Compound  System  Theory  Remark  Result
GaN(0001) with three Cl for every four top Ga atoms  one impact of a neutral 25 eV Ar atom, incident normal to the surface, aimed at a point 0.1 Å from the highest Ga atom, on a line 1.78 Å from Cl 1.8 Å above the top and 1.85 Å from Cl 1.8 Å above the top, slab at 0 K, depths below the host's highest atom, with negative values above it  r2SCAN molecular dynamics  one trajectory, not a mean  depth of the projectile at t = 41.8 fs -1.43 angstrom; depth of the projectile at t = 46.4 fs -1.35 angstrom; depth of the projectile at t = 138.4 fs -2.20 angstrom; depth of the projectile at t = 220.3 fs -3.46 angstrom; depth of the projectile at t = 270.8 fs -4.34 angstrom; depth of the projectile at t = 338.2 fs -5.65 angstrom
the aqueous cleavage of the Si-Si bond of SiF3-SiF3 (a cluster model of silicon) by OH⁻  3 further explicit waters, etchant at 1 mol/L, associative path  r2SCAN-D4/SMD//B3LYP-D4  this method missed its lab check; in ωB97M-V/SMD it lies below a neighboring minimum, so is no barrier from that side  Gibbs energy of the fourth transition state relative to the separated reactants (Si-O forms and 2 H transfers, 25 °C) -96.7 kJ/mol
pristine monoclinic HfO2(-111)  surface Hf atom (bonded to 6 O, and to Cl of the adsorbate; 1.3 Å below the adsorbate-free surface's top heavy atom; one of 4 alike) beside reacted GeCl4 (split into Cl3Ge (on Hf and O) and Cl (on Hf)), coverage 0.76 × 10¹⁴ cm⁻²  r2SCAN ΔSCF on r2SCAN+rVV10 geometries  its lab check passed, but had no case like this; its calibration, in a metal, may not carry over; other products may be lower; less sure for a transition metal in a compound  Hf 4f7/2 BE (vs. E_vac of the adsorbate-free surface, one-point calibration to experiment) 21.68 eV
Al(111) (clean surface)  ordered monolayer of the phosphonic acid C12H27O3P (R-PO(OH)2 → RPO3H* + ½ H2, R = dodecyl)  r2SCAN+rVV10 on rev-vdW-DF2 geometries  this kind of calculation missed its lab check  SAM packing density with the lowest energy per adsorbate (3.63 vs 4.15 vs 4.84) 3.63 molecules/nm²